surface-hydroxylated m-HfO2(-111) (2.3 OH_t and 2.3 OH_br per nm²), F atom (bonded to C) of intact adsorbed CF2, at a coverage of 0.76/nm² by HSE06 ΔSCF on r2SCAN+rVV10 geometries (remark: its lab check passed, but had no case like this; at best metastable, as a reacted form is lower; a bond of the surface opens) => core-level F 1s binding energy (from the vacuum level of the adsorbate-free surface, calibrated to one measured line) 691.23 eV
2×1-reconstructed Si(100) slab with both atoms of every dimer singly F-terminated, surface F atom (bonded to Si, and to Al of the adsorbate; 0.1 Å above the adsorbate-free surface's top heavy atom) beside intact adsorbed AlMe2Cl, at a coverage of 0.85/nm² by PBEsol ΔSCF on r2SCAN+rVV10 geometries (remark: its lab check passed, but had no case like this; at best metastable, as a reacted form is lower) => core-level F 1s binding energy (from the vacuum level of the adsorbate-free surface, calibrated to one measured line) 692.89 eV